{"compound": "CaPtMnSi2", "space_group": "I-4m2", "method": "PBEsol+SOC", "density of states within about 0.2 eV of the Fermi level [states/eV per atom]": 0.738, "largest spin moment on one atom [μB]": 2.720, "largest orbital moment on one atom, in size [μB]": 0.010}